| Formula | Symmetry | Theory | L* value | a* coordinate in CIELAB color space | CIELAB b* (+ yellow, − blue) | Metric chroma C*ab |
|---|---|---|---|---|---|---|
| Ga5Cu2Ba | Immm | r²SCAN | 85 | 0.00 | 0.00 | 0.00 |
| Ta2Eu2O7 | Cmcm | r²SCAN | 41 | 0.00 | 0.00 | 0.00 |
| ordered Ta2.5Nb0.5Rh | P-4m2 | r²SCAN | 85 | -1 | -2 | 2 |
| Sr2ZnP | Amm2 | r2SCAN+rVV10 | 68 | -5 | 7 | 8 |